Computed values

Q: What does RPBE ΔSCF on r2SCAN+rVV10 geometries give for an F atom (bonded to W, and to 2 Co of the surface) of intact adsorbed WF6 on clean Co(0001) surface (coverage 1.19 per nm²) (remark: its lab check passed, but had no case like this; partly dissociated, with a bond stretched by over 18%)?
A: The F 1s binding energy (referenced to the Fermi level, calibrated to one measured line) is 683.64 eV.

Task: estimate the PBEsol + Landauer transport result for Zn at the Σ13 (510)[001] symmetric tilt grain boundary in bcc Mo (substituting for Mo, 3.95 solute atoms per nm²) (remark: the same calculation in r2SCAN missed its lab check on pure metals' clean boundaries; the solute changed the boundary's structure; may not be converged).
Answer: excess specific resistance relative to the clean boundary 0.278 fΩ m², area-specific resistance 0.838 fΩ m², electron reflection coefficient R (mean) 51.6 % and Landauer conductance per unit area 0.6156 ×10¹⁵ S/m²

Q: What does r2SCAN with spin–orbit coupling + Boltzmann transport give for hexagonal RuTiP (P6̄2m, no. 189) (remark: the same calculation in r2SCAN missed its lab check; the lattice has imaginary phonons at 295 K in one or more functionals; the mean free path is too short for Boltzmann transport to be reliable)?
A: The electrical resistivity due to phonon scattering at 673 K, current along a is 1050 μΩ cm, the phonon-limited electrical resistivity along c at 673 K is 284 μΩ cm and the ρph,avg at 673 K (average over directions) is 553 μΩ cm.

Task: estimate the RPBE result for W substituting for Al at the coincidence interface of NiAl(110) with bcc Ta(110) (one solute atom per 0.70 nm², matched at 2:3 surface cells, rotated by 0°, Ta strained by 0.1% and 0.1%) (remark: not checked against measurements; an idealized interface, with no sites tried inside the Ta).
Answer: energy change on moving the solute from a substitutional site in bulk NiAl to the most stable segregation site -0.47 eV